Simulation summary

| formula | space group | system | method | remark | emission width at 0 K (hole capture at charge -1) [eV] |
|---|---|---|---|---|---|
| diamond cubic Si | Fd-3m | Pt on Si's site next to interstitial O, net spin 0 μB at charge 0 and 1 μB at charge -1 | HSE06 hybrid DFT | such values missed their lab check | 0.12 |